First-principles data

Crystal	Space group	System	Theory	Remark	Result
AgPd₂Te₄	#141	Se atom occupying a Te lattice site, 1 in 16	LDA	-	density of states N(E) averaged over approximately EF ± 0.4 eV 0.569 states/eV per atom
U₃HfN₄	#221	-	HSE06	-	density of states N(E) averaged over approximately EF ± 0.4 eV 0.423 states/eV per atom; near-EF spin polarization 25.46 %; highest spin magnetic moment among all atomic sites 1.057 μB
Cu₄Hf₃Ge₂	#189	-	rSCAN	-	density of states N(E) averaged over approximately EF ± 0.4 eV 0.311 states/eV per atom
AlInV₄C₂	#187	Ga atom occupying an In lattice site, 1 in 4	LDA	-	density of states N(E) averaged over approximately EF ± 0.4 eV 0.614 states/eV per atom
Ta₃Hf₂Si₄	#14	-	r2SCAN	-	density of states N(E) averaged over approximately EF ± 0.4 eV 0.327 states/eV per atom
Fe₉Mo₂Sc	#166	neutral vacancy on the Mo sublattice, 36-atom cell	PBEsol	-	density of states N(E) averaged over approximately EF ± 0.4 eV 1.196 states/eV per atom; near-EF spin polarization -0.53 %; total spin magnetic moment of the cell 34.17 μB; highest spin magnetic moment among all atomic sites 1.827 μB
Al₃FeTi₃Si₂	#157	neutral vacancy on the Si sublattice, 27-atom cell	AM05	-	density of states N(E) averaged over approximately EF ± 0.4 eV 0.803 states/eV per atom
ZrTi2NiSi4	Pm	W substituting for Ti (4-fold site), 25% W	PBEsol	-	density of states N(E) averaged over approximately EF ± 0.4 eV 0.532 states/eV per atom
NpOSe	#129	neutral vacancy on the Se sublattice, 24-atom cell	PBEsol	doubtful	density of states N(E) averaged over approximately EF ± 0.4 eV 1.776 states/eV per atom; near-EF spin polarization 99.74 %
W₂Ta₃N₅	#38	neutral vacancy on the N sublattice (site 1 of 5), 50-atom cell	r2SCAN	-	density of states N(E) averaged over approximately EF ± 0.4 eV 0.288 states/eV per atom
Ca2Ir3ZnGa4	P-4m2	neutral Ir-on-Ca antisite, 30-atom cell	r2SCAN	-	density of states N(E) averaged over approximately EF ± 0.4 eV 0.430 states/eV per atom
Co₃Rh	#221	-	HSE06	-	density of states N(E) averaged over approximately EF ± 0.4 eV 0.478 states/eV per atom; near-EF spin polarization -60.55 %; highest spin magnetic moment among all atomic sites 2.162 μB
TiHf₂SSe₅	#1	-	LDA	-	density of states N(E) averaged over approximately EF ± 0.4 eV 0.205 states/eV per atom
MoTa₈	#139	neutral H interstitial, 27-atom cell	PBEsol	-	density of states N(E) averaged over approximately EF ± 0.4 eV 1.075 states/eV per atom
PtRhYSi₂	#67	-	PBEsol	-	density of states N(E) averaged over approximately EF ± 0.4 eV 0.361 states/eV per atom
ordered Ta₀.₇₅Nb₀.₂₅Ru	#123	-	r²SCAN+SOC	-	density of states N(E) averaged over approximately EF ± 0.4 eV 0.770 states/eV per atom
beta-AuTi₃	-	Na atom occupying an Au lattice site, 1 in 8	r²SCAN+D3(BJ)+SOC	-	density of states N(E) averaged over approximately EF ± 0.4 eV 1.012 states/eV per atom
Co₂NiGe₂	#51	As atom occupying a Ge lattice site (9-fold site), 1 in 12	HSE06	-	density of states N(E) averaged over approximately EF ± 0.4 eV 0.373 states/eV per atom
ZrTi6Sb6	P6/mmm	-	BEEF-vdW	-	density of states N(E) averaged over approximately EF ± 0.4 eV 0.634 states/eV per atom
Ti2FeIr2CuAl2	P-4m2	Zn substituting for Cu, 1 in 4	HSE06	-	density of states N(E) averaged over approximately EF ± 0.4 eV 0.235 states/eV per atom
Y3MnAl3Ge2	P-62m	neutral Al vacancy, 27-atom cell	PBEsol	not the ground state	density of states N(E) averaged over approximately EF ± 0.4 eV 0.554 states/eV per atom; near-EF spin polarization -38.35 %; total spin magnetic moment of the cell 6.501 μB; highest spin magnetic moment among all atomic sites 2.571 μB
Co₃Ti₄	#148	-	BEEF-vdW	-	density of states N(E) averaged over approximately EF ± 0.4 eV 1.187 states/eV per atom; near-EF spin polarization 16.72 %; highest spin magnetic moment among all atomic sites 0.781 μB
HfGa2-type Al₂Ti	-	Zr atom occupying a Ti lattice site, 1 in 8	MS1	-	density of states N(E) averaged over approximately EF ± 0.4 eV 0.411 states/eV per atom
Al₃Sr₂	#63	-	r2SCAN	-	density of states N(E) averaged over approximately EF ± 0.4 eV 0.592 states/eV per atom
iron indium selenide	#121	Zn atom occupying a Fe lattice site, 1 in 5	r2SCAN	-	density of states N(E) averaged over approximately EF ± 0.4 eV 0.097 states/eV per atom; near-EF spin polarization -98.76 %; total spin magnetic moment of the cell 16 μB; highest spin magnetic moment among all atomic sites 3.432 μB
Cu₂ZrCa	#123	-	PBEsol	-	density of states N(E) averaged over approximately EF ± 0.4 eV 0.798 states/eV per atom
CuPt₇	#225	-	r2SCAN	-	density of states N(E) averaged over approximately EF ± 0.4 eV 1.109 states/eV per atom
W₂Ti	#227	vanadium atom occupying a Ti lattice site, 1 in 8	SCAN	-	density of states N(E) averaged over approximately EF ± 0.4 eV 0.528 states/eV per atom
Pd₂HfMg	#194	neutral Hf antisite on the Mg site, 32-atom cell	r2SCAN	-	density of states N(E) averaged over approximately EF ± 0.4 eV 0.579 states/eV per atom
HfSTe	#11	neutral native S interstitial, 24-atom cell	rVV10	-	density of states N(E) averaged over approximately EF ± 0.4 eV 0.128 states/eV per atom
discandium carbide	#164	-	r²SCAN+SOC	-	density of states N(E) averaged over approximately EF ± 0.4 eV 0.736 states/eV per atom
Ga₃Pt₄CaSr₂	#115	neutral vacancy on the Pt sublattice (site 1 of 3), 30-atom cell	HSE06	-	density of states N(E) averaged over approximately EF ± 0.4 eV 0.396 states/eV per atom